compound; space group; theory; G [GPa]; E-modulus [GPa]
monoclinic SnNa4O3; Cc; r²SCAN+rVV10; 25; 63